1. AlCo₂Pb₂ (space group P-3m1, no. 164), neutral aluminum self-interstitial, periodic cell with 30 atoms: DFT (LDA) density of states within about 0.4 eV of the Fermi level 0.820 states/eV per atom
2. HfS₅SeSn₂ (space group Cm, no. 8): HSE06@PBE calculated smallest direct gap 1.928 eV
3. LuIn3 (space group Pm-3m), (111) surface, 5.2 Å film: MACE-MPA-0 (machine-learned potential) surface energy 0.64 J/m2
4. Al₇Cu (space group P2/m, no. 10), neutral copper antisite on the aluminum site (site 5 of 5), Cu-rich limit, 32-atom supercell: SevenNet-l3i5 (machine-learned potential) defect formation energy -0.38 eV
5. ordered ZnS₀.₈Te₀.₂ (space group I-4m2, no. 119): Stillinger-Weber (force field) volume 21.7 Å³/atom
6. ordered W₀.₂₅Mo₀.₇₅N (space group Cm, no. 8), vanadium incorporated on the tungsten sublattice (site 1 of 2), substituted fraction x = 1/4: PET-OMAD-S (machine-learned potential) (remark: doubtful) substitution energy -1.71 eV
7. AlGaInN₃ (space group P2₁, no. 4): SevenNet-l3i5 (machine-learned potential) elastic Debye temperature 541.0 K
8. Cr₂SbTe(11-20) slab (space group P-6m2, no. 187), film 4.0 angstroms in thickness: PET-OMat-S (machine-learned potential) surface energy 0.41 J/m2
9. GaRu₃(0001) slab (space group P6₃/mmc, no. 194), film 8.7 angstroms in thickness: RPBE (remark: doubtful: it includes the strain energy of another functional's geometry) surface energy 1.43 J/m2
10. AsGa₃Sb₂(1 0 0) slab (space group I-4m2, no. 119), film 4.2 angstroms in thickness: r2SCAN+D4 (remark: doubtful: it includes the strain energy of another functional's geometry) surface energy 0.58 J/m2
11. BiGeSb₃Te₇ (space group P3m1, no. 156): rev-vdW-DF2 lattice constant a 4.329 Å, lattice constant c 23.58 Å
12. 3R-niobium disulfide: PBE+D3(BJ) density of states within about 0.2 eV of the Fermi level 0.860 states/eV per atom, mean Fermi velocity 2.492 10⁵ m/s
13. CdS₂SeZn₂ (space group Imm2, no. 44): DFT-PBEsol lattice constant a 3.928 Å, lattice constant b 3.958 Å, lattice constant c 16.97 Å
14. ReAg2Cl6 (space group R-3), sheet, 2 layers: HSE06@PBE calculated band gap 2.45 eV
15. InS (space group P63/mmc), sheet, 4 layers: PBE+D3(BJ) cleavage energy 0.30 J/m2
16. AgAl, (11-20) slab, with a thickness of about 9 Å: revPBE+D3 work function 3.98 eV